compound	symmetry	system	method	remark	mean initial-state Ti 2p binding energy shift of 2 atoms at 2.9 Å from the defect centre, relative to the pristine crystal [eV]	mean initial-state Ti 2p binding energy shift of 3 atoms at 3.5 Å from the defect centre, relative to the pristine crystal [eV]
rutile titania	P4<sub>2</sub>/mnm, No. 136	aluminum replacing titanium, charge state -1	DFT-r2SCAN	such values missed their lab check, which had only other elements	0.01	-0.05